crystal & symmetry & method & result \\
\hline
Br8NpPbRb2 & P2/m & r2SCAN+U & Rb 4p electron count per atom (filled states) 6.0; mean energy of the filled rubidium 4p states measured from the valence band edge -9.64 eV; Pb 6s electron count per atom (filled states) 2.0; mean energy of the filled lead 6s states measured from the valence band edge -6.57 eV; Pb 6p electron count per atom (filled states) 1.3; Np 6d electron count per atom (filled states) 2.2 \\
Fr2O7S2 & P-1 & r²SCAN & S 3p electron count per atom (filled states) 1.3; mean energy of the filled sulfur 3p states measured from the valence band edge -6.04 eV; O 2p electron count per atom (filled states) 4.9; mean energy of the filled oxygen 2p states measured from the valence band edge -2.67 eV \\
AgGaAl5 & P4/mmm & r²SCAN & Ag 4d electron count per atom (filled states) 9.7; normalized first moment of the occupied Ag 4d projected density of states about EF -6.09 eV; Ga 4s electron count per atom (filled states) 1.2; normalized first moment of the occupied Ga 4s projected density of states about EF -5.81 eV; Ga 4p electron count per atom (filled states) 2.1; normalized first moment of the occupied Ga 4p projected density of states about EF -4.46 eV \\
Br6CrCs2Mg & C2/m & r2SCAN+U+rVV10 & Cs 5p electron count per atom (filled states) 6.0; mean energy of the filled cesium 5p states measured from the valence band edge -8.05 eV; Cr 3d electron count per atom (filled states) 4.6; mean energy of the filled chromium 3d states measured from the valence band edge -2.08 eV; Br 4p electron count per atom (filled states) 5.7; mean energy of the filled bromine 4p states measured from the valence band edge -2.94 eV \\
Al3PtSr2 & P63/mmc & r²SCAN & Pt 5d electron count per atom (filled states) 9.1; normalized first moment of the occupied Pt 5d projected density of states about EF -3.63 eV; Al 3p electron count per atom (filled states) 2.6; normalized first moment of the occupied Al 3p projected density of states about EF -2.55 eV \\
La8OP3Se4 & R-3m & r2SCAN+rVV10 & O 2p electron count per atom (filled states) 4.9; normalized first moment of the occupied O 2p projected density of states about EF -4.50 eV; Se 4p electron count per atom (filled states) 4.5; normalized first moment of the occupied Se 4p projected density of states about EF -4.09 eV \\
Au2In4Pr & Pnma & r²SCAN & In 5p electron count per atom (filled states) 2.1; normalized first moment of the occupied In 5p projected density of states about EF -3.38 eV \\
InMnS3Y & Pnma & r²SCAN & S 3p electron count per atom (filled states) 4.8; mean energy of the filled sulfur 3p states measured from the valence band edge -3.10 eV \\